DFT results

Task: estimate the r2SCAN+rVV10 result for the (010) facet of wurtzite-derived BeSiN2.
Answer: surface energy 2.81 J/m2

Q: What does DFT-PBE give for the (211) surface of PbO2 [Fm-3m] (remark: perhaps lowered by a distortion)?
A: The surface energy is 0.43 J/m2.

Task: estimate the r2SCAN+D4 result for the (010) surface of BOF [Pca21].
Answer: surface energy 0.08 J/m2

Task: estimate the DFT-r2SCAN result for the (210) surface of Ba2PdAg [Fm-3m].
Answer: surface energy 0.51 J/m2